Calculated properties

At the r²SCAN level, cubic KCaHfSbO<sub>6</sub> [F-43m, no. 216] shows a V<sub>zz</sub>(K) of 0.00 ×10²¹ V/m², a V<sub>zz</sub>(Ca) of 0.00 ×10²¹ V/m², a V<sub>zz</sub>(Hf) of 0.00 ×10²¹ V/m², a V<sub>zz</sub>(Sb) of 0.00 ×10²¹ V/m², a V<sub>zz</sub>(O) of 7.23 ×10²¹ V/m² and an EFG asymmetry parameter η at the O site of 0.66.